{"formula": "Ga2PAs", "sg": "Cm, no. 8", "xc": "rSCAN", "volume [Å³ per atom]": 21.7}
{"formula": "Ti2WN3", "sg": "I4/mmm, no. 139", "xc": "DFT-PBE", "calculated band gap [eV]": 0.00}